First-principles data

crystal; case; method; remark; ΔE_elec of reaction [eV]; reaction free energy ΔG(T = 200 °C, p_i = 1 bar for each gas) [eV]; reaction free energy ΔG(T = 300 °C, p_i = 1 bar for each gas) [eV]; reaction free energy ΔG(T = 400 °C, p_i = 1 bar for each gas) [eV]
the reaction MoCl5(g) + 5/6 B2H6(g) → Mo(s) + 5/3 BCl3(g) + 5/2 H2(g); -; r2SCAN+rVV10//rev-vdW-DF2; this method missed its lab check, putting depositions too far uphill; -1.45; -2.98; -3.24; -3.49
reaction TiCpCl3(g) + 2 SiH3CH3(g) → TiSi2(s) + 7/5 CpH(g) + 14/5 H2(g) + 3 HCl(g); -; r2SCAN+rVV10//rev-vdW-DF2; this method missed its lab check, putting depositions too far uphill; 5.35; 2.70; 2.23; 1.75
reaction Ru(CO)5(g) + 2 [Al(CH3)2Cl]2(g) → RuAl2(s) + 2 Al(CH3)Cl2(g) + 5 CO(g) + 6 CH3(g); -; optB88-vdW//rev-vdW-DF2; this method missed its lab check, putting depositions too far uphill; 15.08; 7.34; 5.92; 4.52
the reaction Rh(acac)3(g) + 3/2 CH3CH2OH(g) → Rh(s) + 3 Hacac(g) + 3/2 CH3CHO(g); Hacac: acetylacetone (enol), acac: acetylacetonate; optB88-vdW//rev-vdW-DF2; this method missed its lab check, putting depositions too far uphill; 0.80; -1.28; -1.65; -2.02
the reaction TiSi2(s) + SiCl4(g) → 3 Si(s) + TiCl4(g); -; rev-vdW-DF2; this method missed its lab check, putting depositions too far uphill; -0.27; -0.35; -0.36; -0.38
Ru(CO)5(g) = Ru(s) + 5 CO(g); -; RPBE//rev-vdW-DF2; this method missed its lab check, putting depositions too far uphill; 3.18; 0.25; -0.30; -0.85
the reaction 1/2 IrSi(s) + Ir(EtCp)(cod)(g) → 1/2 Ir3Si(s) + 39/4 C(s) + 21/4 CH4(g); cod: 1,5-cyclooctadiene; optB88-vdW//rev-vdW-DF2; this method missed its lab check, putting depositions too far uphill; -6.01; -9.06; -9.62; -10.17
the reaction Pt(MeCp)(CH3)3(g) + SiH2I2(g) → PtSi(s) + cyclo[C(CH2)CHCHCHCH](g) + 3/2 C2H4(g) + 2 H2(g) + 2 HI(g); -; r2SCAN+rVV10//rev-vdW-DF2; this method missed its lab check, putting depositions too far uphill; 1.82; -1.43; -1.99; -2.55